First-principles data

optB88-vdW gives a (0001)-oriented surface of A-type yttrium oxide (11.6-Å-thick slab) an ionization potential of 6.45 eV.
r²SCAN predicts that a 2D slab of ordered Hf$_{0.75}$Zr$_{0.25}$Se$_{2}$ has an electron affinity of 5.00 eV.